With HSE06, we obtain for Cu3 Si2 (space group R-3m) a density of states within about 0.2 eV of the Fermi level of 0.237 states/eV per atom. Calculations on A15 Mo₃Al with r2SCAN yield a density of states within about 0.2 eV of the Fermi level of 0.439 states/eV per atom. With WC, we obtain for Co5 Pd1 (space group P-3m1) (at 5 GPa) a density of states within about 0.2 eV of the Fermi level of 1.105 states/eV per atom, a spin polarisation near the Fermi level of -70.54 % and a largest spin moment on one atom of 1.755 μB. With r2SCAN, we obtain for Au1 Ba2 Cu1 (space group R3m) (uniaxial ε_[1-100] = +2.4%, ε_⊥ = 0) a density of states within about 0.2 eV of the Fermi level of 0.641 states/eV per atom, a mean Fermi velocity of 3.608 10⁵ m/s, an energy relative to the unstrained cell of 3.083 meV/atom and a uniaxial stress, positive in tension of 1.053 GPa. Calculations on Ir1 Ni1 Pt1 V1 (space group Pmmm) with LDA (VWN) yield a density of states within about 0.2 eV of the Fermi level of 1.122 states/eV per atom, a mean Fermi velocity of 2.264 10⁵ m/s, a spin polarisation near the Fermi level of 16.77 % and a largest spin moment on one atom of 0.207 μB. With SCAN+rVV10, we obtain for Cu1 Hf1 Ir1 (space group Cmcm) (biaxial ε_∥ = -1.5%, (010) plane) a density of states within about 0.2 eV of the Fermi level of 0.522 states/eV per atom. Calculations on hcp Ru with rev-vdW-DF2 yield a density of states within about 0.2 eV of the Fermi level of 0.819 states/eV per atom and a mean Fermi velocity of 6.439 10⁵ m/s. Calculations on Ag3 Cd1 (space group Pm-3m) (constrained to the Ag₃In lattice) with PBEsol yield a density of states within about 0.2 eV of the Fermi level of 0.270 states/eV per atom and a mean Fermi velocity of 12.71 10⁵ m/s. With AM05, we obtain for Ti2Ru3Al (space group P4/mmm) (+2.4% biaxial strain in the (001) plane) a density of states within about 0.2 eV of the Fermi level of 0.473 states/eV per atom, an energy relative to the unstrained cell of 21.03 meV/atom and a mean in-plane stress, positive in tension of 10.20 GPa. Calculations on Mo5 Nb1 Rh2 (space group P-4m2) with PBEsol yield a density of states within about 0.2 eV of the Fermi level of 1.275 states/eV per atom, a shear modulus (Hill average) of 103.5 GPa, a Young's modulus (Hill average) of 275.3 GPa, an elastic constant C11 of 500.6 GPa, an elastic constant C12 of 162.6 GPa and an elastic constant C13 of 160.2 GPa. Calculations on Cr3Si-type Nb₃Sb (at 8 GPa) with LDA (remark: doubtful) yield a density of states within about 0.2 eV of the Fermi level of 0.561 states/eV per atom. Calculations on In1 Pt5 (space group P-62m) (biaxial ε_∥ = +1.6%, (0001) plane) with PBEsol yield a density of states within about 0.2 eV of the Fermi level of 1.059 states/eV per atom, an energy relative to the unstrained cell of 6.532 meV/atom and a mean in-plane stress, positive in tension of 4.048 GPa. With LDA, we obtain for Au3 Ta2 (space group P4/nmm) a density of states within about 0.2 eV of the Fermi level of 0.714 states/eV per atom. With optB88-vdW, we obtain for ordered V₂In₀.₅Ga₀.₅ (space group C2/m) a density of states within about 0.2 eV of the Fermi level of 0.808 states/eV per atom. Calculations on Ag1 Ir1 Sc2 (space group P4/mmm) with r2SCAN yield a density of states within about 0.2 eV of the Fermi level of 0.571 states/eV per atom and a mean Fermi velocity of 5.207 10⁵ m/s. Calculations on ScAgSn (space group P-6m2) with HSE06 yield a density of states within about 0.2 eV of the Fermi level of 0.404 states/eV per atom and a mean Fermi velocity of 6.045 10⁵ m/s.